First-principles data

| compound | space group | functional | change in ¹⁹F NMR shielding with volume [ppm per %] | max. ¹⁹F chemical shielding span (σ_33 − σ_11) [ppm] |
|---|---|---|---|---|
| CsPbLaF6 | P3 | r²SCAN-L | 0.68 | 143 |
| F6 La1 Na1 Sr1 | P3 | r²SCAN-L | 0.98 | 189 |